* PdIn2 (space group I4/mcm): HSE B$_0$ 83 GPa
* CdHgZn2Te4 (space group R3m): rev-vdW-DF2 (remark: doubtful: it includes the strain energy of another functional's geometry) enthalpy of formation -0.30 eV/atom
* tetragonal RbScO$_2$ (space group #129): LAK m$_e$* 1.18 m₀
* cubic ScAlF$_6$ (space group #225): PET-MAD-S 1.6 (machine-learned potential) B$_0$ 109 GPa
* tetragonal TlNaCdSnS$_4$ (space group #82): GGA-PBEsol volume per atom 25.8 Å³ per atom
* tetragonal BaRhNiGa2 (space group I-4m2): PET-OMat-S (machine-learned potential) lowest zone-centre optic mode frequency (negative when imaginary) 90.94 1/cm
* tetragonal Sr$_3$CaS$_3$O (space group #123): MACE-MPA-0 (machine-learned potential) θ$_D$ from the mean sound velocity 365.1 K
* rhombohedral Mn$_3$HgTe$_4$ (space group #160): MACE-MPA-0 (machine-learned potential) (remark: not the ground state) lowest zone-centre optic mode frequency (negative when imaginary) 24.43 1/cm
* CoNiCuSn2 (space group P3m1), -1% biaxial strain in the (11-20) plane: GGA-PBEsol lowest zone-centre optic mode frequency (negative when imaginary) 106.8 1/cm
* tetragonal BeCN$_2$ (space group #122): GGA-PBEsol volume per atom 9.3 Å³ per atom
* orthorhombic SiC (space group #65): r2SCAN+D3(BJ) longest C bond length in the first coordination shell 1.370 angstrom
* Al3N2As (space group I-4m2): HSE (remark: doubtful) calculated energy gap 0.24 eV
* CrMoPd8 (space group P4/m): PET-OMat-S (machine-learned potential) (remark: not the ground state) lowest zone-centre optic mode frequency (negative when imaginary) 102.2 1/cm
* cubic ScCo$_3$Al$_4$ (space group #229): r²SCAN density of electronic states g(E) within roughly 0.4 eV on either side of the Fermi level 0.649 states/eV per atom, spin polarization ratio near the Fermi energy 12.28 %, maximum local spin moment 0.654 μB
* orthorhombic ordered Sn$_{0.5}$Si$_{0.5}$O$_2$ (space group #65): PET-OMAD-S+D3(BJ) (machine-learned potential) orientation-averaged phonon thermal conductivity at 300 K 33.50 W m⁻¹ K⁻¹, Tr(κ$_L$)/3 at 300 K with zero isotopic mass variance 35.05 W m⁻¹ K⁻¹
* tetragonal V$_2$Ir$_3$Al (space group #123): AM05 calculated energy gap 0.00 eV
* Zr2Cd (space group P63/mmc): r²SCAN (remark: without LO-TO splitting) top zone-centre optical mode 178 1/cm
* trigonal MgLaNi$_2$P$_2$ (space group #164): r²SCAN lowest zone-centre optic mode frequency (negative when imaginary) 109.6 1/cm
* cubic NaAu$_3$ZrSe$_4$ (space group #215): GGA-PBEsol (remark: without LO-TO splitting) top zone-centre optical mode 273 1/cm
* TiFe4S4 (space group I4/m): PET-OMat-S (machine-learned potential) isotropic shear modulus μ (Hill approximation) 28.93 GPa, E$_{Hill}$ 77.15 GPa, C$_{11}$ 112.5 GPa, C$_{12}$ 73.86 GPa, C$_{13}$ 56.41 GPa, C$_{33}$ 100.5 GPa
* rhombohedral ordered Sn$_{0.125}$Si$_{0.875}$C (space group #160): LDA enthalpy of formation -0.07 eV/atom
* rhombohedral Sc$_2$InS (space group #166): HSE enthalpy of formation -1.29 eV/atom
* Hf2ZrTaSe2Te6 (space group P1): r2SCAN+D3(BJ) enthalpy of formation -0.96 eV/atom
* Ti2Ru (space group P-3m1): GGA-PBEsol volume per atom 14.7 Å³ per atom